Simulation summary

* AlGaInSb₃ in #156, uniaxial strain ε = -2% along [11̄00]: PET-MAD-S 1.6+D3(BJ) (machine-learned potential) volume 30.3 Å³/atom
* MoSi₆W₂ in #21, uniaxial strain ε = +0.5% along [001]: CHGNet 0.3.0 (machine-learned potential) volume 13.6 Å³/atom
* Co₂Ge₃Ni₂Si in #6, uniaxial strain ε = -2% along [010]: LDA volume 12.1 Å³/atom
* SeMoS6 in P4/mmm, at 4 GPa: PET-OMat-S (machine-learned potential) volume 25.4 Å³/atom